| Formula | Space group | System | Method | Result | expt. |
|---|---|---|---|---|---|
| orthorhombic Rh3OsB8 | #38 | - | r²SCAN | DOS near EF (about ±0.4 eV) 0.383 states/eV per atom | - |
| orthorhombic PtTiSi | #22 | - | revPBE | average volume per atom 16 Å3/atom | - |
| rhombohedral CdCaLi4Ge2 | #166 | - | SevenNet-0 (machine-learned potential) | formation enthalpy -0.4 eV/atom | - |
| tetragonal lithium chloride (LiCl) | #139 | - | r2SCAN+rVV10 | theoretical E_gap 6.3 eV | LiCl (phase not stated): band gap = 9.4 eV (minimum gap) |
| boron nitride (BN) | - | sheet | GGA-PBEsol | length of lattice vector a 2.504 Å; mean nearest-neighbour distance 1.445 Å; thickness between the outermost atoms 0.000 Å; minimum first-shell distance around B 1.445 Å; maximum distance from B to its first-shell neighbors 1.445 Å | - |
| HfTiC2 | P4/mmm | - | r2SCAN+rVV10 | average volume per atom 11 Å3/atom | - |
| orthorhombic NiCoHfSi2 | #67 | - | GGA-PBEsol | density 8.942 g/cm3; mean nearest-neighbour distance 2.345 Å; length of lattice vector a 5.227 Å; b-axis length 9.614 Å; length of lattice vector c 5.208 Å | - |
| monoclinic PdIrTi2Si4 | #6 | - | r²SCAN | length of lattice vector a 4.777 Å; b-axis length 3.896 Å; length of lattice vector c 6.345 Å; density 7.241 g/cm3; mean nearest-neighbour distance 2.463 Å; conventional unit cell angle β 100.3 ° | - |